DFT results

r²SCAN+rVV10 gives pseudomorphic Nb on bare cubic TaN(100) (remark: this method missed its lab check on wetting; depends on the slab's thickness, as the crystal is unstable; a soft, vacancy-free slab, unlike the real crystal; the slab's layers can slide, which moves energies by 0.2 eV) a differential formation energy per atom of monolayer 1, unstrained bulk metal reference (wetting if negative) of 0.32 eV, a ΔE_f (ML 2) per atom vs. unstrained bulk metal of 0.01 eV, a change in surface free energy from the first ML at 0 K, with the metal chemical potential set to the bulk metal of 0.53 J m⁻² and an adsorption energy per atom of the first monolayer, free-atom reference (positive = exothermic) of 6.44 eV.

RPBE predicts that pseudomorphic Cu on bare ZrN(100) (remark: the same calculation in r2SCAN+rVV10 missed its lab check on wetting) has a differential formation energy per atom of monolayer 1, unstrained bulk metal reference (wetting if negative) of 0.98 eV, a ΔE_f (ML 2) per atom vs. unstrained bulk metal of -0.40 eV, a ΔE_f (ML 3) per atom vs. unstrained bulk metal of 0.19 eV, a change in surface free energy from the first ML at 0 K, with the metal chemical potential set to the bulk metal of 1.50 J m⁻² and an adsorption energy per atom of the first monolayer, free-atom reference (positive = exothermic) of 2.06 eV.

DFT (PBEsol) gives a pseudomorphic Os film on Pt(111) (remark: the same calculation in r2SCAN+rVV10 missed its lab check on wetting) a differential formation energy per atom of monolayer 1, unstrained bulk metal reference (wetting if negative) of 0.92 eV, a ΔE_f (ML 2) per atom vs. unstrained bulk metal of -0.24 eV, a ΔE_f (ML 3) per atom vs. unstrained bulk metal of -0.01 eV, a change in surface free energy from the first ML at 0 K, with the metal chemical potential set to the bulk metal of 2.22 J m⁻², an adsorption energy per atom of the first monolayer, free-atom reference (positive = exothermic) of 8.54 eV and an E_buried − E_overlayer per film atom, for the first monolayer under the top substrate layer of -0.68 eV.

RPBE gives a pseudomorphic Ir film on Al(111) (remark: the same calculation in r2SCAN+rVV10 missed its lab check on wetting) a differential formation energy per atom of monolayer 1, unstrained bulk metal reference (wetting if negative) of -0.38 eV, a ΔE_f (ML 2) per atom vs. unstrained bulk metal of 0.69 eV, a ΔE_f (ML 3) per atom vs. unstrained bulk metal of 0.02 eV, a change in surface free energy from the first ML at 0 K, with the metal chemical potential set to the bulk metal of -0.85 J m⁻², an adsorption energy per atom of the first monolayer, free-atom reference (positive = exothermic) of 6.91 eV and an E_buried − E_overlayer per film atom, for the first monolayer under the top substrate layer of -0.75 eV.

RPBE predicts that a pseudomorphic Mo film on Pd(110) (remark: the same calculation in r2SCAN+rVV10 missed its lab check on wetting; the program warned about an electronic state; the slab's magnetism may be an artefact) has a differential formation energy per atom of monolayer 1, unstrained bulk metal reference (wetting if negative) of 0.97 eV, a ΔE_f (ML 2) per atom vs. unstrained bulk metal of 0.06 eV, a ΔE_f (ML 3) per atom vs. unstrained bulk metal of 0.28 eV, a change in surface free energy from the first ML at 0 K, with the metal chemical potential set to the bulk metal of 1.39 J m⁻² and an adsorption energy per atom of the first monolayer, free-atom reference (positive = exothermic) of 4.68 eV.

RPBE gives a pseudomorphic V film on Rh(110) (remark: the same calculation in r2SCAN+rVV10 missed its lab check on wetting) a differential formation energy per atom of monolayer 1, unstrained bulk metal reference (wetting if negative) of -0.63 eV, a ΔE_f (ML 2) per atom vs. unstrained bulk metal of 0.43 eV, a ΔE_f (ML 3) per atom vs. unstrained bulk metal of -0.20 eV, a change in surface free energy from the first ML at 0 K, with the metal chemical potential set to the bulk metal of -0.96 J m⁻², an adsorption energy per atom of the first monolayer, free-atom reference (positive = exothermic) of 5.46 eV and an E_buried − E_overlayer per film atom, for the first monolayer under the top substrate layer of -0.47 eV.

RPBE predicts that a pseudomorphic Ti film on Au(100) (remark: the same calculation in r2SCAN+rVV10 missed its lab check on wetting) has a differential formation energy per atom of monolayer 1, unstrained bulk metal reference (wetting if negative) of 0.30 eV, a ΔE_f (ML 2) per atom vs. unstrained bulk metal of -0.51 eV, a ΔE_f (ML 3) per atom vs. unstrained bulk metal of 0.12 eV, a change in surface free energy from the first ML at 0 K, with the metal chemical potential set to the bulk metal of 0.55 J m⁻², an adsorption energy per atom of the first monolayer, free-atom reference (positive = exothermic) of 4.51 eV and an E_buried − E_overlayer per film atom, for the first monolayer under the top substrate layer of -1.34 eV.

DFT (PBEsol) gives a pseudomorphic V film on Au(111) (remark: the same calculation in r2SCAN+rVV10 missed its lab check on wetting) a differential formation energy per atom of monolayer 1, unstrained bulk metal reference (wetting if negative) of 1.25 eV, a ΔE_f (ML 2) per atom vs. unstrained bulk metal of -0.35 eV, a ΔE_f (ML 3) per atom vs. unstrained bulk metal of 0.24 eV, a change in surface free energy from the first ML at 0 K, with the metal chemical potential set to the bulk metal of 2.77 J m⁻² and an E_buried − E_overlayer per film atom, for the first monolayer under the top substrate layer of -0.95 eV.